{"compound": "BaSr3O4", "space_group": "No. 221", "method": "HSE", "calculated density [g/cc]": 5.286, "average nearest-neighbor distance ⟨dNN⟩ [Å]": 2.632, "lattice parameter along the a axis [Å]": 5.264, "mean Ba-site bond distance (CN = 6) [Å]": 2.632}